CsLa4Ni9ZnGe10 (I-4m2) / r2SCAN / net magnetization: 0.00 μB per atom
Cu₇InAl₆O₁₄ (copper indium aluminum oxide) (R-3) / r2SCAN / net magnetization: 0.00 μB per atom
CsPtGa2 (R-3m) / r2SCAN / net magnetization: 0.00 μB per atom
Nb₄SbSi₂Zr (I4/mcm) / r2SCAN / net magnetization: 0.00 μB per atom